AgCo (#187) | LAK | density of states within about 0.2 eV of the Fermi level: 0.388 states/eV per atom | mean Fermi velocity: 6.230 10⁵ m/s | spin polarisation near the Fermi level: -40.91 % | largest spin moment on one atom: 2.018 μB
ε-hafnium dihydride (#139) | PBEsol | density of states within about 0.2 eV of the Fermi level: 0.165 states/eV per atom | mean Fermi velocity: 5.156 10⁵ m/s
Ga3Ge2 (#127), constrained to the Hf3Ge2 lattice | optB88-vdW (remark: doubtful) | density of states within about 0.2 eV of the Fermi level: 0.473 states/eV per atom
CdCuAg (#74), +1.5% [001] uniaxial strain | LDA | density of states within about 0.2 eV of the Fermi level: 0.346 states/eV per atom